DFT results

r²SCAN+rVV10 gives F2 H8 N2 O6 P2 (space group No. 15) a H–O nearest-neighbor distance of 1.01 Å, a N–H nearest-neighbor distance of 1.05 Å, a P–O nearest-neighbor distance of 1.50 Å and a P–F nearest-neighbor distance of 1.57 Å.